ordered In₀.₂₅Al₀.₇₅As₀.₇₅P₀.₂₅ (Amm2), strained +1.5% in shear between [100] and [001] | mTASK | onset of strong absorption (10 per μm) 3.649 eV | reflectance at 589 nm 21.89 % | refractive index at 589 nm 2.758 | extinction coefficient at 589 nm 0.000 | refractive index at 193 nm 2.320 | extinction coefficient at 193 nm 2.709
RhGeS (P2₁/c), at the lattice parameters of RhSnS | HSE | onset of strong absorption (10 per μm) 0.853 eV | reflectance at 589 nm 48.57 % | refractive index at 589 nm 4.484 | extinction coefficient at 589 nm 2.192 | refractive index at 193 nm 1.233 | extinction coefficient at 193 nm 2.046
MgHfPb2O6 (F-43m) | GGA-PBEsol | onset of strong absorption (10 per μm) 3.210 eV | reflectance at 589 nm 21.09 % | refractive index at 589 nm 2.699 | extinction coefficient at 589 nm 0.007 | refractive index at 193 nm 1.947 | extinction coefficient at 193 nm 1.261
TiSHCl (R3m) | TASK | onset of strong absorption (10 per μm) 1.907 eV | reflectance at 589 nm 27.63 % | refractive index at 589 nm 3.010 | extinction coefficient at 589 nm 0.747 | refractive index at 193 nm 1.858 | extinction coefficient at 193 nm 1.760
ZnGeP₂ (Pmn2₁) | sX-LDA | onset of strong absorption (10 per μm) 1.973 eV | reflectance at 589 nm 35.77 % | refractive index at 589 nm 3.893 | extinction coefficient at 589 nm 0.552 | refractive index at 193 nm 1.762 | extinction coefficient at 193 nm 2.717; vs experimental value: ZnGeP2 (chalcopyrite, I-42d): refractive index 3.1 (mid-infrared)
ordered LiAl₀.₅Ga₀.₅Se₂ (I4̄) | r²SCAN | onset of strong absorption (10 per μm) 3.601 eV | reflectance at 589 nm 17.54 % | refractive index at 589 nm 2.441 | extinction coefficient at 589 nm 0.000 | refractive index at 193 nm 2.383 | extinction coefficient at 193 nm 1.892
SrW₂Se₆ (C2/m) | GGA-PBEsol | onset of strong absorption (10 per μm) 0.733 eV | reflectance at 589 nm 33.10 % | refractive index at 589 nm 2.974 | extinction coefficient at 589 nm 1.410 | refractive index at 193 nm 1.681 | extinction coefficient at 193 nm 1.734
Lu2S3 (Pnma) | r²SCAN+D3(BJ) | onset of strong absorption (10 per μm) 2.658 eV | reflectance at 589 nm 26.88 % | refractive index at 589 nm 3.140 | refractive index at 193 nm 2.650 | extinction coefficient at 193 nm 2.152
orthorhombic GeS | HSE | onset of strong absorption (10 per μm) 2.572 eV | reflectance at 589 nm 32.88 % | refractive index at 589 nm 3.688 | refractive index at 193 nm 2.118 | extinction coefficient at 193 nm 2.755; vs experimental value: refractive index 3.267 (at 589 nm)
MgHg₂Zn₃Se₆ (Pmm2) | GW (G0W0@r²SCAN) | onset of strong absorption (10 per μm) 2.782 eV | reflectance at 589 nm 23.57 % | refractive index at 589 nm 2.838 | extinction coefficient at 589 nm 0.348 | refractive index at 193 nm 2.509 | extinction coefficient at 193 nm 1.859
wolframite-type InNbO₄, under uniaxial strain of +0.5% in the [010] direction | r²SCAN | onset of strong absorption (10 per μm) 4.201 eV | reflectance at 589 nm 15.62 % | refractive index at 589 nm 2.307 | extinction coefficient at 589 nm 0.000 | refractive index at 193 nm 1.937 | extinction coefficient at 193 nm 1.300
CsIF₆ (R3̄m) | HSE | onset of strong absorption (10 per μm) 5.202 eV | reflectance at 589 nm 5.735 % | refractive index at 589 nm 1.630 | extinction coefficient at 589 nm 0.000 | refractive index at 193 nm 1.017 | extinction coefficient at 193 nm 0.000
Pb2Sn2STe3 (P4mm) | HSE | onset of strong absorption (10 per μm) 1.235 eV | reflectance at 589 nm 58.79 % | refractive index at 589 nm 5.436 | refractive index at 193 nm 1.169 | extinction coefficient at 193 nm 1.567
TiGeO4 (I-4) | CAM-B3LYP | onset of strong absorption (10 per μm) 9.749 eV | reflectance at 589 nm 3.617 % | refractive index at 589 nm 1.470 | extinction coefficient at 589 nm 0.000 | refractive index at 193 nm 1.573 | extinction coefficient at 193 nm 0.000
Cd4ZnO5 (R3m) | AK13 | onset of strong absorption (10 per μm) 2.576 eV | reflectance at 589 nm 12.15 % | refractive index at 589 nm 1.977 | extinction coefficient at 589 nm 0.372 | refractive index at 193 nm 1.718 | extinction coefficient at 193 nm 0.533
KBa₂O₆Br (R3̄) | revTPSS | onset of strong absorption (10 per μm) 3.842 eV | reflectance at 589 nm 12.04 % | refractive index at 589 nm 2.062 | extinction coefficient at 589 nm 0.000 | refractive index at 193 nm 2.492 | extinction coefficient at 193 nm 0.437